Simulation summary

Within r²SCAN shifted to the HSE06 gap, LiGdCu2F8 [I222] is found to have a photon energy at which the direct absorption coefficient reaches 1 μm⁻¹ of 5.32 eV, a calculated E_onset − Eg of 0.14 eV, a photon energy at which the direct absorption coefficient reaches 10 μm⁻¹ of 7.55 eV, a direct absorption coefficient at 589 nm of 0.00 per μm and a theoretical maximum power conversion efficiency of a 0.5 μm thick solar cell from direct absorption of 0.0 %.
Within r²SCAN+rVV10 shifted to the HSE06 gap, C2H9BKN [P21/c] is found to have a photon energy at which the direct absorption coefficient reaches 1 μm⁻¹ of 5.23 eV, a calculated E_onset − Eg of 0.21 eV, a photon energy at which the direct absorption coefficient reaches 10 μm⁻¹ of 5.77 eV, a direct absorption coefficient at 589 nm of 0.00 per μm and a theoretical maximum power conversion efficiency of a 0.5 μm thick solar cell from direct absorption of 0.0 %.
MnHPO3 [P21/c] was studied in r²SCAN+U shifted to the HSE06 gap, where its photon energy at which the direct absorption coefficient reaches 1 μm⁻¹ equals 5.84 eV, its calculated E_onset − Eg equals 0.13 eV, its photon energy at which the direct absorption coefficient reaches 10 μm⁻¹ equals 7.27 eV, its direct absorption coefficient at 589 nm equals 0.00 per μm and its theoretical maximum power conversion efficiency of a 0.5 μm thick solar cell from direct absorption equals 0.0 %.
CsDy(SeO4)2 [P-3] was studied in r²SCAN shifted to the HSE06 gap (remark: 4f levels left out), where its photon energy at which the direct absorption coefficient reaches 1 μm⁻¹ equals 6.78 eV, its calculated E_onset − Eg equals 0.54 eV, its photon energy at which the direct absorption coefficient reaches 10 μm⁻¹ equals 7.30 eV, its direct absorption coefficient at 589 nm equals 0.00 per μm and its theoretical maximum power conversion efficiency of a 0.5 μm thick solar cell from direct absorption equals 0.0 %.
Within r²SCAN+rVV10 shifted to the HSE06 gap, C₁₂H₁₆Cl₂O₃S [#2] is found to have a photon energy at which the direct absorption coefficient reaches 1 μm⁻¹ of 5.12 eV, a calculated E_onset − Eg of 0.08 eV, a photon energy at which the direct absorption coefficient reaches 10 μm⁻¹ of 5.14 eV, a direct absorption coefficient at 589 nm of 0.00 per μm and a theoretical maximum power conversion efficiency of a 0.5 μm thick solar cell from direct absorption of 0.0 %.
O₆TeZn₃ [#15] was studied in r²SCAN shifted to the HSE06 gap, where its photon energy at which the direct absorption coefficient reaches 1 μm⁻¹ equals 3.81 eV, its calculated E_onset − Eg equals 0.58 eV, its photon energy at which the direct absorption coefficient reaches 10 μm⁻¹ equals 4.54 eV, its direct absorption coefficient at 589 nm equals 0.00 per μm and its theoretical maximum power conversion efficiency of a 0.5 μm thick solar cell from direct absorption equals 0.4 %.
Within r²SCAN+rVV10 shifted to the HSE06 gap, C₁₆H₉ClO₄ [#2] is found to have a photon energy at which the direct absorption coefficient reaches 1 μm⁻¹ of 3.75 eV, a calculated E_onset − Eg of 0.05 eV, a photon energy at which the direct absorption coefficient reaches 10 μm⁻¹ of 3.88 eV, a direct absorption coefficient at 589 nm of 0.00 per μm and a theoretical maximum power conversion efficiency of a 0.5 μm thick solar cell from direct absorption of 0.4 %.
Within r²SCAN shifted to the HSE06 gap, silver hafnium fluoride (Ag₃HfF₇) [#8] is found to have a photon energy at which the direct absorption coefficient reaches 1 μm⁻¹ of 3.88 eV, a calculated E_onset − Eg of 0.38 eV, a photon energy at which the direct absorption coefficient reaches 10 μm⁻¹ of 4.73 eV, a direct absorption coefficient at 589 nm of 0.00 per μm and a theoretical maximum power conversion efficiency of a 0.5 μm thick solar cell from direct absorption of 0.4 %.
CoFeCl4 [P-42c] was studied in r²SCAN+U+rVV10 shifted to the HSE06 gap, where its photon energy at which the direct absorption coefficient reaches 1 μm⁻¹ equals 3.93 eV, its calculated E_onset − Eg equals 0.54 eV, its photon energy at which the direct absorption coefficient reaches 10 μm⁻¹ equals 4.90 eV, its direct absorption coefficient at 589 nm equals 0.00 per μm and its theoretical maximum power conversion efficiency of a 0.5 μm thick solar cell from direct absorption equals 0.1 %.
Within r²SCAN shifted to the HSE06 gap, CsTl2MgF5 [Immm] is found to have a photon energy at which the direct absorption coefficient reaches 1 μm⁻¹ of 4.89 eV, a calculated E_onset − Eg of 0.11 eV, a photon energy at which the direct absorption coefficient reaches 10 μm⁻¹ of 5.03 eV, a direct absorption coefficient at 589 nm of 0.00 per μm and a theoretical maximum power conversion efficiency of a 0.5 μm thick solar cell from direct absorption of 0.0 %.
ErO₇P₂Rb [#14] was studied in r²SCAN shifted to the HSE06 gap (remark: 4f levels left out), where its photon energy at which the direct absorption coefficient reaches 1 μm⁻¹ equals 8.05 eV, its calculated E_onset − Eg equals 1.16 eV, its photon energy at which the direct absorption coefficient reaches 10 μm⁻¹ equals 8.61 eV, its direct absorption coefficient at 589 nm equals 0.00 per μm and its theoretical maximum power conversion efficiency of a 0.5 μm thick solar cell from direct absorption equals 0.0 %.
Within r²SCAN shifted to the HSE06 gap, lanthanum niobium oxide (LaNbO₄) [#88] is found to have a photon energy at which the direct absorption coefficient reaches 1 μm⁻¹ of 5.86 eV, a calculated E_onset − Eg of 0.08 eV, a photon energy at which the direct absorption coefficient reaches 10 μm⁻¹ of 5.96 eV, a direct absorption coefficient at 589 nm of 0.00 per μm and a theoretical maximum power conversion efficiency of a 0.5 μm thick solar cell from direct absorption of 0.0 %.
KO₁₂Se₂V₃ [#173] was studied in r²SCAN shifted to the HSE06 gap, where its photon energy at which the direct absorption coefficient reaches 1 μm⁻¹ equals 4.21 eV, its calculated E_onset − Eg equals 0.12 eV, its photon energy at which the direct absorption coefficient reaches 10 μm⁻¹ equals 4.50 eV, its direct absorption coefficient at 589 nm equals 0.00 per μm and its theoretical maximum power conversion efficiency of a 0.5 μm thick solar cell from direct absorption equals 0.0 %.
rubidium holmium bismuth sulfide (Rb₃Ho₂BiS₆) [#12] was studied in r²SCAN+rVV10 shifted to the HSE06 gap (remark: 4f levels left out), where its photon energy at which the direct absorption coefficient reaches 1 μm⁻¹ equals 3.88 eV, its calculated E_onset − Eg equals 0.37 eV, its photon energy at which the direct absorption coefficient reaches 10 μm⁻¹ equals 4.01 eV, its direct absorption coefficient at 589 nm equals 0.00 per μm and its theoretical maximum power conversion efficiency of a 0.5 μm thick solar cell from direct absorption equals 0.1 %.
strontium protactinium plutonium oxide (SrPa₂PuO₈) [#119] was studied in r²SCAN shifted to the HSE06 gap, where its photon energy at which the direct absorption coefficient reaches 1 μm⁻¹ equals 3.37 eV, its calculated E_onset − Eg equals 0.61 eV, its photon energy at which the direct absorption coefficient reaches 10 μm⁻¹ equals 4.45 eV, its direct absorption coefficient at 589 nm equals 0.00 per μm and its theoretical maximum power conversion efficiency of a 0.5 μm thick solar cell from direct absorption equals 1.7 %.
Within r²SCAN shifted to the HSE06 gap, BaO₈P₂Pd [#12] is found to have a photon energy at which the direct absorption coefficient reaches 1 μm⁻¹ of 3.09 eV, a calculated E_onset − Eg of 0.49 eV, a photon energy at which the direct absorption coefficient reaches 10 μm⁻¹ of 3.68 eV, a direct absorption coefficient at 589 nm of 0.00 per μm and a theoretical maximum power conversion efficiency of a 0.5 μm thick solar cell from direct absorption of 3.1 %.